DFT results

At the HSEsol level, intermetallic LaZnSn (P6$_{3}$/mmc) shows a density of electronic states g(E) within roughly 0.4 eV on either side of the Fermi level of 0.182 states/eV per atom. At the GGA-PBEsol level, the neutral V$_{\mathrm{C}}$ defect (site 2 of 3) in titanium niobium carbide (TiNb$_{3}$C$_{3}$) (R3m) (28 atoms per supercell) shows a density of electronic states g(E) within roughly 0.4 eV on either side of the Fermi level of 0.476 states/eV per atom. According to TM, the Zn$_{\mathrm{Ga}}$ defect in intermetallic VCrFeGa (F-43m) (1 in every 8 substituted) (remark: doubtful) has a density of electronic states g(E) within roughly 0.4 eV on either side of the Fermi level of 0.641 states/eV per atom, a spin polarization around the Fermi energy of -80.73 %, a total magnetization of the cell of 16.94 Bohr magnetons and a maximum atom-resolved spin moment of 2.050 Bohr magnetons. According to HSE, a neutral Si vacancy (site 1 of 5) in Si5C (P2/m) (24-atom cell) has a density of electronic states g(E) within roughly 0.4 eV on either side of the Fermi level of 0.078 states/eV per atom. At the r²SCAN level, the Zn$_{\mathrm{Mg}}$ defect in magnesium gadolinium oxide (MgGd$_{3}$O) (R-3m) (1 in every 6 substituted) shows a density of electronic states g(E) within roughly 0.4 eV on either side of the Fermi level of 0.746 states/eV per atom, a spin polarization around the Fermi energy of -0.45 %, a total magnetization of the cell of 0.202 Bohr magnetons and a maximum atom-resolved spin moment of 7.137 Bohr magnetons. At the GGA-PBEsol level, HfRh4Zn2Ga (P4/mmm) shows a density of electronic states g(E) within roughly 0.4 eV on either side of the Fermi level of 0.242 states/eV per atom. According to GGA-PBEsol, intermetallic Mg$_{15}$Bi (P-6m2) has a density of electronic states g(E) within roughly 0.4 eV on either side of the Fermi level of 0.444 states/eV per atom. According to r²SCAN, the neutral Ga$_{\mathrm{Ba}}$ defect in barium platinum gallium antimonide (Ba$_{2}$Pt$_{4}$Ga$_{3}$Sb) (C222) (30 atoms per supercell) has a density of electronic states g(E) within roughly 0.4 eV on either side of the Fermi level of 0.425 states/eV per atom. According to GGA-PBEsol, yttrium rhenium silicide (YRe$_{4}$Si$_{2}$) (P4$_{2}$/mnm) has a density of electronic states g(E) within roughly 0.4 eV on either side of the Fermi level of 0.483 states/eV per atom. At the LDA level, neutral Pd_Si in BaPdGeSi2 (I4mm) (45-atom cell) shows a density of electronic states g(E) within roughly 0.4 eV on either side of the Fermi level of 0.356 states/eV per atom. According to LDA, the Ni$_{\mathrm{Ag}}$ defect (site 1 of 3) in intermetallic PdAu$_{2}$Ag$_{5}$ (Pbam) (doped with 10% nickel) has a density of electronic states g(E) within roughly 0.4 eV on either side of the Fermi level of 0.449 states/eV per atom. At the HSEsol level, the Zr$_{\mathrm{La}}$ defect in intermetallic La$_{6}$RhCo$_{2}$ (P-31m) (1 in every 18 substituted) shows a density of electronic states g(E) within roughly 0.4 eV on either side of the Fermi level of 0.740 states/eV per atom. According to r²SCAN, Ag substituting for Ru in LaYRuPd (F-43m) (1 in 8) has a density of electronic states g(E) within roughly 0.4 eV on either side of the Fermi level of 0.497 states/eV per atom. According to r²SCAN, a neutral Cu vacancy in Y3CuAl3 (P-1) (28-atom cell) has a density of electronic states g(E) within roughly 0.4 eV on either side of the Fermi level of 0.784 states/eV per atom. At the MGGAC level, intermetallic NbWMo$_{6}$ (P4/mmm) shows a density of electronic states g(E) within roughly 0.4 eV on either side of the Fermi level of 0.485 states/eV per atom. At the GGA-PBEsol level, the neutral V$_{\mathrm{Zr}}$ defect (site 2 of 4) in Zr$_{8}$CN$_{7}$ (P4/mmm) (32 atoms per supercell) shows a density of electronic states g(E) within roughly 0.4 eV on either side of the Fermi level of 0.264 states/eV per atom. According to WC, the La$_{\mathrm{Sr}}$ defect in Sr$_{2}$Au$_{4}$Ge$_{3}$Sb (C222) (1 in every 6 substituted) has a density of electronic states g(E) within roughly 0.4 eV on either side of the Fermi level of 0.372 states/eV per atom. According to GGA-PBEsol, the Re$_{\mathrm{In}}$ defect in fluorite-type PtIn$_{2}$ (1 in every 16 substituted) has a density of electronic states g(E) within roughly 0.4 eV on either side of the Fermi level of 0.482 states/eV per atom. According to GGA-PBEsol, ScGeSe (P4/nmm) (remark: doubtful) has a density of electronic states g(E) within roughly 0.4 eV on either side of the Fermi level of 0.388 states/eV per atom. At the EV93 level, zirconium ruthenium telluride (Zr$_{6}$RuTe$_{2}$) (P31m) shows a density of electronic states g(E) within roughly 0.4 eV on either side of the Fermi level of 0.800 states/eV per atom. At the r²SCAN level, the Si$_{\mathrm{Ga}}$ defect (5-fold site) in intermetallic EuCuGa$_{3}$ (I4mm) (1 in every 15 substituted) (remark: not the ground state) shows a density of electronic states g(E) within roughly 0.4 eV on either side of the Fermi level of 1.275 states/eV per atom, a spin polarization around the Fermi energy of 74.81 %, a total magnetization of the cell of 34.4 Bohr magnetons and a maximum atom-resolved spin moment of 6.792 Bohr magnetons. At the HSE level, a neutral Ti vacancy in HfTiAsP (P63mc) (32-atom cell) shows a density of electronic states g(E) within roughly 0.4 eV on either side of the Fermi level of 0.337 states/eV per atom. According to GGA-PBEsol, a neutral O interstitial in ScZrSi (P4/nmm) (24-atom cell) has a density of electronic states g(E) within roughly 0.4 eV on either side of the Fermi level of 0.732 states/eV per atom. At the r²SCAN level, zirconium platinum silicide (Zr$_{4}$PtSi) (P4/mcc) shows a density of electronic states g(E) within roughly 0.4 eV on either side of the Fermi level of 0.919 states/eV per atom.